First-principles data

[PET-MAD-S 1.6 (machine-learned potential)] ZnCd4Te5 in R3m, No. 160: atomic volume = 33.8 Å3/atom
[PBEsol+D3(BJ)] Zn3Cd2MgO6 in Cm, No. 8, biaxial ε∥ = +3.6%, (100) plane: computed minimum direct band gap = 0.435 eV